Calculated properties

orthorhombic Au3Fe2Ir2Pt (Pmmm), biaxially strained by -1.6% in the (010) plane; DFT-PBEsol; maximum first-shell Au–neighbour separation r_max: 2.787 angstrom; out-of-plane strain ε⊥ for the (010) orientation: 2.063 %